Calculated properties

1. alpha-SrCN2 (Pnma), (011) surface, ending in N over SrC, from the bulk band edges: DFT (r2SCAN) ionization potential 4.82 eV